Within RPBE, Ag1 Al1 Au5 Sn1 (R3m, #160) is found to have a ΔHf of -0.08 eV/atom.
Co1 Ni1 Pd1 Pt1 (Pmmm, #47) was studied in PET-OMat-S (machine-learned potential), where its incompressibility equals 176 GPa.